Simulation summary

Cu1 La2 Rh1 Sb4 [P4̄m2]
functional: PET-OMat-S (machine-learned potential)
formation energy: -0.76 eV/atom